Simulation summary

- MoO2F2 adsorbed on the Mo(110) surface precovered with 10.7 × 10^14 F atoms/cm², supercell area of 1.12 nm²: RPBE//rev-vdW-DF2 (remark: the same calculation in rev-vdW-DF2 missed its lab check on clean surfaces; the layer rearranges into a higher form than its reference, and a lower one may exist; the layer has a lower arrangement that the search missed) E_ad (negative = bound) -1.30 eV
- amorphous In-Ga oxide (In:Ga = 1:2), O atom (neighbours Ga at 2.02 Å (which has 5 O), In at 2.07 Å (5 O), In at 2.11 Å (5 O), Ga at 2.20 Å (5 O); 2.73 Å from the defect) at an O vacancy (charge 0; the missing O was bonded to 2 In and 2 Ga; nearest metals Ga at 1.5 Å, In at 1.9 Å, In at 2.3 Å, Ga at 2.5 Å and Ga at 3.4 Å): LAK with a full core hole on r2SCAN geometries (remark: such values missed their lab check; a learned potential made the glass) O K-edge absorption onset shift relative to the same atom without the defect -0.23 eV, O K-edge XANES centroid shift (same atom, with defect minus without) -0.07 eV
- ZB indium phosphide, P_In–P_In pair, charge -1, spin 1/2, about C1 symmetry, nucleus: In with 4 P at 2.56 to 2.57 Å, 4.45 Å from the atom with the most spin: DD-PBE0 on HSE06 geometries (remark: this charge is never the stable one; the isotropic part lacks core polarization) Fermi contact hyperfine parameter a of ¹¹⁵In 116 MHz, anisotropic ¹¹⁵In hyperfine interaction constant b (A∥ = a + 2b) 8.53 MHz
- anatase TiO2/GeO2 (100) superlattice, 2 and 2 cation planes in turn, stress-free, space group Pmna, the ideal anatase cell's axes: DFT (LDA) (remark: not checked against measurements) cell length a 3.700 Å, unit cell parameter b 3.739 Å, lattice parameter c 9.250 Å, cell volume divided by the number of formula units 31.99 Å³
- pristine Si(001)(2×1), band of the Si-As stretch of AsH2 bonded to Si (mixed with the motion of the slab's own bonds; one mode per cell) at the reacting site after the step AsH3(g) → AsH2* + H* (at the two atoms of one dimer (bare Si and bare Sn)), 2.4 nm² surface cell: rev-vdW-DF2 (remark: the product may have lower forms; less sure, as it couples to atoms that were held) harmonic vibrational frequency 381 cm-1
- α-cristobalite SiO2(101) with 2.4 OSiMe3 and 2.4 OH per nm², N atom (in a molecule with no bond to the surface; bonded to N and C) of intact adsorbed benzotriazole, coverage 0.61 per nm²: PBEsol ΔSCF on r2SCAN+rVV10 geometries (remark: not checked against measurements; one of several forms of this termination) core-level N 1s binding-energy shift (relative to N bonded to N and C in gaseous benzotriazole) -0.68 eV
- MgO (Fm-3m), B on Mg's site next to F on O's site, charge -1, spin 1/2, about Cs symmetry, nucleus: O with 1 B at 1.41 Å and 5 Mg at 2.01 to 2.42 Å, 1.41 Å from the atom with the most spin: r2SCAN on HSE06 geometries oxygen-17 quadrupole coupling constant (QCC) 3.20 MHz, atomic spin population (Voronoi partitioning) 0.086 electrons
- Mg at the grain boundary of a Σ3 (112)[1-10] symmetric tilt bicrystal of fcc Ir, replacing Ir, 2.76 solute atoms per nm²: r2SCAN + Landauer transport (remark: this method missed its lab check on pure metals' clean boundaries; may not be converged) added area-specific resistance vs. the undoped boundary 0.205 fΩ m², specific resistance (resistance × area) 0.780 fΩ m², mean electron reflection probability 60.9 %, conductance per area from the Landauer formula 0.7815 ×10¹⁵ S/m²
- bare monoclinic HfO2(001), surface O atom (bonded to 2 Hf, and to Si of the adsorbate; 0.1 Å below the adsorbate-free surface's top heavy atom) beside intact adsorbed trisilylamine, coverage 0.95 per nm²: PBEsol ΔSCF on r2SCAN+rVV10 geometries (remark: its lab check passed, but had no case like this; the surface is metastable, as it has a lower form; at best metastable, as a reacted form is lower; a bond of the surface opens) O 1s BE (vs. E_vac of the adsorbate-free surface, one-point calibration to experiment) 536.89 eV, ΔE_B(O 1s) relative to the substrate line 0.71 eV
- dissociation of adsorbed SiHF into adsorbed SiH and F on Ni/Si-terminated NiSi(010) (b < a < c setting): harmonic transition-state theory on RPBE//rev-vdW-DF2 (remark: the barrier may be far too high, as the top wasn't joined to the reactant; no saddle, as the path falls straight to the products) log10 k_fwd (s⁻¹) at 200 °C 6.9, log10 k_fwd (s⁻¹) at 300 °C 7.9, log10 k_fwd (s⁻¹) at 400 °C 8.6, log10 k_b (s⁻¹ per site, unit coverages) at 300 °C 6.2
- bare GaN(10-10), C atom (bonded to O and 2 C) of intact adsorbed hexafluoroacetylacetone (enol), coverage 1.01 per nm²: HSE06 ΔSCF on r2SCAN+rVV10 geometries (remark: not checked against measurements; at best metastable, as a reacted form is lower; less sure, as electrons probably drifted into a level that the hole pulls down) C 1s core-level shift vs. gas-phase hexafluoroacetylacetone (reference C bonded to O and 2 C, 1.31, 1.36 and 1.52 Å from its non-H neighbours) -2.14 eV
- gaseous TeMe(NEt2), name: (diethylamido)(methyl)tellurium: ωB97X-D3(BJ) Hirshfeld charge of the tellurium atom 0.17 e, Hirshfeld (stockholder) charge of the coordinated methyl group -0.04 e, NEt2 ligand charge (Hirshfeld) -0.13 e
- bare Ge(100), with buckled dimers (p(2×2)), C atom (in CO; bonded to O, and to Ge of the surface) of reacted W(CO)6 (split into C5O5W (on Ge) and CO (on Ge)), coverage 0.78 per nm²: r2SCAN+rVV10 (remark: other products may be lower) interatomic distance between bonded C and O atoms 1.14 Å, length of the C-Ge bond to the substrate 1.97 Å, perpendicular height above the outermost heavy atom of the adsorbate-free substrate 1.0 Å
- amorphous InGaZnO4 (quenching rate = 3 K/ps) with one O atom replaced by F, on a threefold-coordinated O site with Ga neighbors at 1.89, 1.89 and 1.92 Å in the pristine host: HISS (remark: a learned potential made the glass; not checked against measurements; one site in one model; includes a lasting rearrangement of the glass) Fermi level, counted upwards from the conduction band minimum, at which the ion takes two electrons and parts into a neutral O vacancy and a distant ion (charge +1) 0.57 eV
- gallium dangling bond back-bonded to three nitrogen atoms near the interface of SiO2 on polar GaN faces, 0.7 Å into the GaN from interface 1, the Ga face, (0001), of GaN against SiO2, total charge 0, reaction: Ga• + HCl → Ga-Cl + H: DFT-r2SCAN (remark: one path at one site in one model; the released atom ends up bonded, not free; an end point may not be fully relaxed; more than one step, with one saddle converged; the path dips below its start; only H's modes are counted, with one too many at the saddle; not checked against measurements) change in forward barrier height due to zero-point energy, for hydrogen -0.057 eV, zero-point energy correction to the forward activation energy, with deuterium -0.040 eV, zero-point energy correction to the reverse barrier for hydrogen 0.020 eV, ZPE(transition state) − ZPE(final state) for deuterium 0.014 eV, ΔZPE of reaction for H -0.077 eV, zero-point energy correction to the reaction energy, with deuterium -0.054 eV
- Cl at the Σ3 (111)[1-10] symmetric tilt grain boundary in bcc W, 1.44 solute atoms per nm²: DFT-PBEsol (remark: the same calculation in r2SCAN missed its lab check) most negative segregation energy among the sites, from the most stable site in bulk W (negative = attractive) -2.16 eV
- AlMo3 (Pm-3n), isolated [100] nanowire with a diameter of 0.56 nm, made, longitudinal transport at 300 K, one 8-atom Al2Mo6 unit per period: PBEsol + non-self-consistent spin-orbit coupling on rescaled r2SCAN geometries (remark: not checked against measurements) ballistic quantum conductance at ΔE_F = -0.2 eV 4.80 G₀, ballistic quantum conductance at ΔE_F = -0.1 eV 5.43 G₀, ballistic quantum conductance at ΔE_F = +0.1 eV 4.23 G₀, ballistic quantum conductance at ΔE_F = +0.2 eV 5.51 G₀
- amorphous GaZnO_x (Ga/Zn = 2/1), Ga atom (bonded to 5 O; 3.57 Å from the defect) at an O vacancy (charge +2; the missing O was bonded to 2 Ga and 1 Zn; nearest metals Zn at 1.9 Å, Ga at 1.9 Å, Ga at 3.0 Å, Zn at 3.3 Å and Ga at 3.5 Å): DFT-r2SCAN (remark: not checked against measurements; a learned potential made the glass; without the cell's charged background, about 0.2 eV higher per unit of positive charge; with the core hole its sign may differ) ΔE_B(Ga 1s, initial state) with respect to the pristine-film Ga average 0.31 eV, Ga 1s binding energy shift in the initial-state approximation, relative to the same atom without the defect 0.51 eV
- gaseous Cr(CO)5(SMe2)⁻, doublet, in loosely held pieces, anion of: pentacarbonyl(dimethyl sulfide)chromium: ωB97X-D3(BJ) zero point energy (ZPE) 3.230 eV
- shorted FeCAP made of (001)-oriented Pca21 ZrO2 and (111)-oriented, titanium-terminated TiN electrodes, 8 cation planes thick, rock-salt TiN strained to fit the film, abrupt single-domain model, polarization counted from cubic fluorite, with 1/2 O removed and 1/2 F added for each outermost cation at its top interface, polarized away from the top interface: spin-polarized r2SCAN+rVV10 on geometries relaxed without spin (remark: not checked against measurements; includes any change in the interface's reconstruction) energy change from the stoichiometric interface (relative to O2 and F2 at 0 K, uncorrected) 0.94 eV per O replaced
- near-interface V_S–N defect in an a-HfO2/ML WS2 stack, 1.5 Å from interface 1 in monolayer WS2: HSE06+D3(BJ) (remark: one site in one model; this method missed its lab check) thermodynamic charge transition level ε(+1/0) relative to the valence band maximum of monolayer WS2 0.04 eV, thermodynamic charge transition level ε(0/-1) relative to the valence band maximum of monolayer WS2 0.61 eV
- HCl-dosed β-Si3N4(10-10) with 4.5 nm⁻² NH2 and 4.5 nm⁻² NH, at HCl coverage 3.0 nm⁻², removal of one surface atom as NH3(g), 1.32 nm² supercell: r2SCAN+rVV10 (remark: not checked against measurements; an upper bound) energy cost of removal at the easiest site found, with any ligands abstracted from the surface 1.34 eV
- hydroxylated anatase TiO2(001), with 4.7 terminal OH per nm², surface Ti atom (bonded to 5 O, and to O of the adsorbate; 1.6 Å below the adsorbate-free surface's top heavy atom; one of 2 alike) beside reacted MeSO3H (split into CH3O3S (on Ti) and H (on O)), coverage 0.78 per nm²: r2SCAN ΔSCF on r2SCAN+rVV10 geometries (remark: its lab check passed, but had no case like this; the real surface's full reconstruction is left out; other products may be lower; less sure for a transition metal in a compound) ΔE_B(Ti 2p3/2) relative to the substrate line 0.09 eV, initial-state component of the Ti 2p3/2 binding energy shift with respect to the substrate line -0.05 eV, Ti 2p3/2 core-level shift from the substrate line (final-state part only) 0.14 eV
- tin dioxide (P42/mnm), rutile structure, uniaxial tensile stress along [110]: DFT-r2SCAN volume change at 1% tensile strain 0.7 %, volume change at 2.5% tensile strain 1.9 %, volume change at 5% tensile strain 3.9 %, volume change at 7.5% tensile strain 6.0 %